First-principles data

hybrid DFT (HSE06) run on AlInO3 [R3c], neutral In vacancy, 40-atom cell finished: calculated widest gap near the Fermi level = 2.071 eV, calculated gap between filled and empty levels = 1.474 eV, net spin moment of the cell = 3 μB, largest spin moment on one atom = 0.671 μB